Simulation summary

r2SCAN+rVV10 predicts that the band of the antisymmetric C-H stretch of CH3 bonded to N (2 modes per cell) at the reacting site after the step SiMe3(NMe2) → SiMe3* + NMe2* on Cu(100) (clean) (computational cell 1.0 nm² in area) (remark: such values missed their lab check in r2SCAN+rVV10; the product may have lower forms) has a harmonic wavenumber (intensity-weighted mean) of 2990 cm-1, an anharmonic wavenumber (Morse estimate) of 2837 cm-1 and a harmonic wavenumber with D in place of H of 2215 cm-1.

PBEsol ΔSCF on r2SCAN+rVV10 geometries gives a Cl atom (in Cl3H2NW; bonded to W; one of 3 alike) of the adsorbed product of the step O-WCl4* + NH3 → O-WCl3(NH2)* + HCl (earlier: WCl5 binds at O-H and loses Cl as HCl) on α-cristobalite SiO2(101) with 4.9 single silanols per nm² (coverage 0.61 per nm²) (remark: its lab check passed, but had no case like this; the product may have lower forms) a core-level Cl 2p3/2 binding energy (from the vacuum level of the adsorbate-free surface, calibrated to one measured line) of 204.37 eV.